* tetragonal As2CoLa in P4/nmm, (101) facet: r2SCAN meta-GGA workfunction 4.12 eV
* tetragonal OSeZn2 in I-42d: r2SCAN meta-GGA magnetization M 0.00 μ_B/atom
* Heusler Co2FeGa, (210) facet: r2SCAN meta-GGA surface formation energy 2.45 J m-2
* cubic AgIn5S8 in F-43m: r2SCAN meta-GGA G 22 GPa, Young's modulus 60.6 GPa
* orthorhombic Sn3Ti2 in Cmce, (110) facet: r2SCAN meta-GGA workfunction 3.91 eV
* tetragonal ordered Hf0.5Ti0.5C in I4_1/amd: r2SCAN meta-GGA cell volume per atom 11.4 Å^3/atom
* CoAl3O6 in R3: r2SCAN meta-GGA magnetization M 0.00 μ_B/atom
* Ag3AsSe4 in Pmn21: r2SCAN+rVV10 E_form -0.09 eV/atom
* orthorhombic GeTa in Pnma, (110) facet: r2SCAN meta-GGA workfunction 4.53 eV
* cubic Lu3Os4Si13 in Pm-3n: r2SCAN meta-GGA E_form -0.43 eV/atom
* orthorhombic Co3Ni13 in Amm2: r2SCAN meta-GGA E_form 0.03 eV/atom
* monoclinic NbSi4V in P2: r2SCAN+DMFT at 600 K with a fixed double counting, paramagnetic paramagnetic DMFT band gap 0.0 eV, mass enhancement m*/m from DFT+DMFT 1.15, Sommerfeld parameter γ per f.u. in dynamical mean-field theory (DMFT) 7.0 mJ/(mol K²), largest DMFT instantaneous on-site magnetic moment (z component) 1.82 Bohr magnetons, maximum persistent local magnetic moment along one axis in the paramagnetic state (DMFT) 0.21 Bohr magnetons